Calculated properties

| compound | space group | case | theory | remark | result |
|---|---|---|---|---|---|
| NF3 on hydroxylated monoclinic HfO2(-111) with 2.3 terminal and 2.3 bridging OH per nm² | - | coverage 0.76 per nm², intact | r2SCAN+rVV10 | not checked against measurements; at best metastable, as a reacted form is lower in r2SCAN+rVV10 | adsorption energy (negative if bound) -0.50 eV |
| amorphous InGaO_x (In/Ga = 1/5) | - | O atom (bonded to 1 In and 2 Ga; 3.36 Å from the defect) at interstitial H (charge -1; as H on metal; nearest metals Ga at 1.5 Å, Ga at 2.8 Å, Ga at 3.1 Å, Ga at 3.3 Å and In at 3.4 Å) | HSE06 on r2SCAN geometries | such values missed their lab check; a learned potential made the glass; usually not the lowest form at this charge | quadrupole coupling C_Q of ¹⁷O 5.82 MHz |
| α-cristobalite SiO2(101) with a surface Si–CH3 density of 4.9 nm⁻² | - | F atom (bonded to Si of the surface) of reacted F2 (split into CH3F (with CH3 from the slab, with no bond to the surface) and F (on Si)), coverage 0.61 per nm² | r2SCAN+rVV10 | other products may be lower | bond length F-Si (to the surface) 1.59 Å; height above the adsorbate-free surface's top heavy atom -0.8 Å |
| SiH4 on fluorinated anatase-phase TiO2(101) with terminal and bridging F densities of 5.2 and 5.2 nm⁻² | - | coverage 0.86 per nm², intact | r2SCAN+rVV10 | - | deformation energy of the surface 0.00 eV; deformation energy of the adsorbate 0.00 eV; interaction energy of the deformed adsorbate and surface -0.19 eV; nonlocal dispersion term of the adsorption energy -0.13 eV; zero-point energy change on adsorption 0.03 eV; highest harmonic wavenumber of the adsorbate 2246 cm-1 |
| gaseous RuF2(NH2) | - | name: amidodifluororuthenium | binary-encounter-Bethe (BEB) theory on Hartree-Fock orbitals with an ωB97M-V threshold | not checked against measurements; Hartree-Fock's electronic state may differ from DFT's; a ground state's spin is unsure | electron-impact ionization rate coefficient (Maxwellian electrons, kT = 2 eV) 1e-16 m³/s; electron-impact ionization rate coefficient (Maxwellian electrons, kT = 3 eV) 9.3e-16 m³/s; electron-impact ionization rate coefficient (Maxwellian electrons, kT = 5 eV) 7.2e-15 m³/s; electron-impact ionization rate coefficient (Maxwellian electrons, kT = 10 eV) 4.5e-14 m³/s |
| gas-phase reaction P(NMe2)3 + H2O → P(NMe2)2(OH) + HNMe2 | - | - | transition-state theory on PBE0-D3(BJ) | not checked against measurements; the barrier from the reactants' complex may be much higher | log10 of the rate per molecule in s⁻¹ under 100 Pa of the co-reactant (200 °C) -11.8; log10 of the rate per molecule in s⁻¹ under 100 Pa of the co-reactant (300 °C) -9.4; log10 of the rate per molecule in s⁻¹ under 100 Pa of the co-reactant (400 °C) -7.7 |
| zinc-blende ZnSe | F-43m | Fe on Zn's site, with the pure elements as reservoirs | rev-vdW-DF2 with HSE06 band edges | not checked against measurements | formation energy with Fermi level in mid gap 1.58 eV; most stable charge with Fermi level in mid gap 0.00 e |
| gaseous ScCl3(OMe2) | - | name: trichloro(dimethyl ether)scandium | binary-encounter-Bethe (BEB) theory on Hartree-Fock orbitals with an ωB97M-V threshold | not checked against measurements; Hartree-Fock's electronic state may differ from DFT's | total electron-impact ionization cross section at 12 eV 0.140 Å²; total electron-impact ionization cross section at 15 eV 2.23 Å²; total electron-impact ionization cross section at 20 eV 6.51 Å²; total electron-impact ionization cross section at 30 eV 12.6 Å²; total electron-impact ionization cross section at 50 eV 17.7 Å²; total electron-impact ionization cross section at 70 eV 18.8 Å² |
| bare W(110) | - | Cl atom (in Cl3MoO; bonded to Mo, and to 3 W of the surface) of the adsorbed product of the step MoOCl4 → MoOCl3* + Cl*, coverage 0.88 per nm² | r2SCAN on r2SCAN+rVV10 geometries | not fully relaxed in its magnetic state; the product may have lower forms | Bader charge of Cl (ground state) -0.62 e; Bader charge of Cl (with the core hole, counting its charge) -0.11 e; adsorbate's gain of Bader electrons with the core hole (which overstates the charge transfer) 0.61 |
| SiO2 on Ge(001) | - | Ge atom (bonded to 1 O at 1.80 Å, 1 Si at 2.38 Å and 2 Ge at 2.44 to 2.54 Å; 0.6 Å into the Ge from the interface) in a stack | HSE | one small model of the interface | intrinsic-atomic-orbital (IAO) charge of Ge (ground state) 0.43 e |
| gaseous Ru(PH3) | - | name: (phosphine)ruthenium | binary-encounter-Bethe (BEB) theory on Hartree-Fock orbitals with an ωB97M-V threshold | not checked against measurements; Hartree-Fock's electronic state may differ from DFT's; a species has a lower, rearranged form | peak total electron-impact ionization cross section 10.3 Å²; electron energy at the peak of the ionization cross section 63 eV |
| W native oxide, modeled as a-WO3 with 4.1 OH/nm² | - | reaction RuCpEt(CO)2 → Ru(C5H5)(CO)2* + Et* (RuCpEt(CO)2 = dicarbonyl(cyclopentadienyl)(ethyl)ruthenium), 1.46 nm² cell | optB88-vdW//r2SCAN+rVV10 | not checked against measurements; one patch of a glass that a learned potential made | reaction energy (from the separated reactants to the adsorbed products) -0.13 eV |
| wurtzite AlN doped with 16.7% Gd on the cation sites | - | (0001) film at +2% biaxial strain, one quasi-random Al40Gd8N48 cell, uniform polarization reversal through the layered hexagonal structure | LDA | - | spontaneous polarization (half the charge switched along c) 111.2 μC/cm² |
| the reaction NH2NH* → NH2N* + H* on Ir(211) | - | - | optB88-vdW//rev-vdW-DF2 | not checked against measurements | reaction energy (each species adsorbed separately) -0.35 eV |
| H-decorated O vacancy near the interface of amorphous HfO2 on amorphous InGaZn4O7 | - | 5.4 Å into the amorphous HfO2 from interface 1 | r²SCAN | one site in one model; the defect moves or rebonds away from this site; a lower structure may be missing; the passivant doesn't stay bonded at the defect; not checked against measurements | binding energy (positive if bound) relative to a free H atom (Fermi level at the VBM of amorphous InGaZn4O7) 4.80 eV; binding energy (positive if bound) relative to a free H atom (Fermi level at mid-gap of amorphous InGaZn4O7) 4.14 eV; binding energy (positive if bound) relative to a free H atom (Fermi level at the CBM of amorphous InGaZn4O7) 3.48 eV |
| O atom adsorbed on the surface of a freestanding 1T-PtS2 monolayer | - | - | r2SCAN+rVV10 | such values missed their lab check | transition level above valence band (+1/0) -0.32 eV; transition level below conduction band (+1/0) 2.38 eV; transition level relative to the vacuum level (+1/0) -7.00 eV; transition level above valence band (0/-1) 2.40 eV; transition level below conduction band (0/-1) -0.34 eV; transition level relative to the vacuum level (0/-1) -4.28 eV |